At the ωB97M-V//ωB97X-D3(BJ) level, the gas-phase pre-insertion complex of Al(CH3)2Cl and SiH2 leading to Al(SiH2CH3)(CH3)Cl (singlet state) (remark: not checked against measurements) shows a ΔH(298 K) relative to separated reactants of -117.1 kJ mol⁻¹.